## Ge2BiSbTe2Se3 [Cm]
PBEsol results
remark: doubtful: the cell and its end members may not have kept one structure
ΔH_mix relative to Ge2BiSbTe5 (Cm) and Ge2BiSbSe5 (Cm): 0.488 meV atom⁻¹

## Ge2BiSbTe4Se [Cm]
PBEsol results
remark: doubtful: it includes the strain energy of another functional's geometry
ΔH_mix relative to Ge2BiSbTe5 (Cm) and Ge2BiSbSe5 (Cm): 0.590 meV atom⁻¹

## Ge2BiSbTeSe4 [Cm]
HSEsol results
remark: doubtful: it includes the strain energy of another functional's geometry
ΔH_mix relative to Ge2BiSbTe5 (Cm) and Ge2BiSbSe5 (Cm): 14.48 meV atom⁻¹